Within r2SCAN+rVV10, tetragonal (P42/nmc) Hf0.5Zr0.5O2 with Al on 6.25% of the cation sites and Ta on 6.25% of the cation sites (clamped to the polar phase's (001) plane at -2% biaxial strain, in its own lowest orientation, one quasi-random Hf14Zr14Al2Ta2O64 cell) (remark: the tetragonal cell is distorted, and is tetragonal only on average) is found to have an average dynamical charge of Al, Born (transverse) of 3.23 e, an average dynamical charge of Hf, Born (transverse) of 5.21 e, an average dynamical charge of Zr, Born (transverse) of 5.30 e, an average dynamical charge of Ta, Born (transverse) of 6.11 e and an average dynamical charge of O, Born (transverse) of -2.59 e.
Within r2SCAN+rVV10, wurtzite-structure AlN with 8.33% of its cation sites occupied by Er (stress-free, one quasi-random Al44Er4N48 cell) is found to have an average Born effective charge of Al perpendicular to the c axis of 2.56 e, a mean Z*33 of Al (3 ∥ c) of 2.71 e, an average Born effective charge of Er perpendicular to the c axis of 2.99 e, a mean Z*33 of Er (3 ∥ c) of 3.22 e, an average Born effective charge of N perpendicular to the c axis of -2.59 e and a mean Z*33 of N (3 ∥ c) of -2.75 e.
Within r2SCAN+rVV10, AlN (wurtzite), Ca content 8.33% and Ti content 8.33% of cation sites ((0001) film at -2% biaxial strain, one quasi-random Al40Ca4Ti4N48 cell) is found to have an average Born effective charge of Al perpendicular to the c axis of 2.58 e, a mean Z*33 of Al (3 ∥ c) of 2.71 e, an average Born effective charge of Ca perpendicular to the c axis of 2.21 e, a mean Z*33 of Ca (3 ∥ c) of 2.38 e, an average Born effective charge of Ti perpendicular to the c axis of 3.49 e and a mean Z*33 of Ti (3 ∥ c) of 3.85 e.
Within r2SCAN+rVV10, 6.25 cat% Al-doped polar orthorhombic HfO2 (Pca21) with charge-compensating vacancies on 1.56% of the oxygen sites and dopants sequentially filling neighboring cation layers perpendicular to the c axis (stress-free, Hf30Al2O63 cell) is found to have an average dynamical charge of Al, Born (transverse) of 3.25 e, an average dynamical charge of Hf, Born (transverse) of 5.16 e and an average dynamical charge of O, Born (transverse) of -2.56 e.
Within r2SCAN+rVV10, polar orthorhombic (Pca2_1) HfO2, Al on 6.25% of cation sites, Si on 3.12% of cation sites, compensating O vacancies on 1.56% of O sites (stress-free, one quasi-random Hf29Al2SiO63 cell) is found to have an average dynamical charge of Al, Born (transverse) of 3.33 e, an average dynamical charge of Hf, Born (transverse) of 5.14 e, an average dynamical charge of Si, Born (transverse) of 4.36 e and an average dynamical charge of O, Born (transverse) of -2.54 e.
wurtzite AlN with Ca on 6.25% of the cation sites and compensating vacancies on 2.08% of the N sites (stress-free, one quasi-random Al45Ca3N47 cell) was studied in r2SCAN+rVV10, where its average Born effective charge of Al perpendicular to the c axis equals 2.52 e, its mean Z*33 of Al (3 ∥ c) equals 2.68 e, its average Born effective charge of Ca perpendicular to the c axis equals 2.24 e, its mean Z*33 of Ca (3 ∥ c) equals 2.29 e, its average Born effective charge of N perpendicular to the c axis equals -2.56 e and its mean Z*33 of N (3 ∥ c) equals -2.71 e.
Within r2SCAN+rVV10, aluminum-doped tetragonal ZrO2 (P42/nmc), 6.25% of cation sites, with O vacancies on 1.56% (compensating) plus 1.56% (uncompensated) of O sites (stress-free, one quasi-random Zr30Al2O62 cell) is found to have an average dynamical charge of Al, Born (transverse) of 3.23 e, an average dynamical charge of Zr, Born (transverse) of 5.32 e and an average dynamical charge of O, Born (transverse) of -2.68 e.
wurtzite-structure AlN with 41.7% of its cation sites occupied by Sc ((0001) film at +3% biaxial strain, one quasi-random Al28Sc20N48 cell) was studied in r2SCAN+rVV10, where its average Born effective charge of Al perpendicular to the c axis equals 2.67 e, its mean Z*33 of Al (3 ∥ c) equals 2.97 e, its average Born effective charge of Sc perpendicular to the c axis equals 3.02 e, its mean Z*33 of Sc (3 ∥ c) equals 3.42 e, its average Born effective charge of N perpendicular to the c axis equals -2.82 e and its mean Z*33 of N (3 ∥ c) equals -3.15 e.
Within r2SCAN+rVV10, AlN (wurtzite), Mg content 6.25% and Mo content 2.08% of cation sites (stress-free, one quasi-random Al44Mg3MoN48 cell) is found to have an average Born effective charge of Al perpendicular to the c axis of 2.56 e, a mean Z*33 of Al (3 ∥ c) of 2.71 e, an average Born effective charge of Mg perpendicular to the c axis of 1.78 e, a mean Z*33 of Mg (3 ∥ c) of 2.05 e, an average Born effective charge of Mo perpendicular to the c axis of 3.34 e and a mean Z*33 of Mo (3 ∥ c) of 4.48 e.
Within r2SCAN+rVV10, Al- and F-doped o-Hf0.5Zr0.5O2 (Pca2₁), Al on 3.12% of cation sites and F on 1.56% of anion sites (stress-free, one quasi-random Zr16Hf15AlO63F cell) is found to have an average dynamical charge of Al, Born (transverse) of 3.41 e, an average dynamical charge of Hf, Born (transverse) of 5.23 e, an average dynamical charge of Zr, Born (transverse) of 5.30 e, an average dynamical charge of O, Born (transverse) of -2.62 e and an average dynamical charge of F, Born (transverse) of -1.48 e.
wurtzite-structure Al0.83Sc0.17N with 8.33% of its cation sites occupied by Y (stress-free, one quasi-random Al36Sc8Y4N48 cell) was studied in r2SCAN+rVV10, where its average Born effective charge of Al perpendicular to the c axis equals 2.61 e, its mean Z*33 of Al (3 ∥ c) equals 2.72 e, its average Born effective charge of Y perpendicular to the c axis equals 3.09 e, its mean Z*33 of Y (3 ∥ c) equals 3.36 e, its average Born effective charge of Sc perpendicular to the c axis equals 3.01 e and its mean Z*33 of Sc (3 ∥ c) equals 3.29 e.
B-substituted wurtzite AlN (8.33% of all cation sites) with neighboring c-plane cation layers filled one by one (stress-free, Al44B4N48 cell) was studied in r2SCAN+rVV10, where its average Born effective charge of Al perpendicular to the c axis equals 2.54 e, its mean Z*33 of Al (3 ∥ c) equals 2.71 e, its average Born effective charge of B perpendicular to the c axis equals 2.37 e, its mean Z*33 of B (3 ∥ c) equals 2.28 e, its average Born effective charge of N perpendicular to the c axis equals -2.52 e and its mean Z*33 of N (3 ∥ c) equals -2.67 e.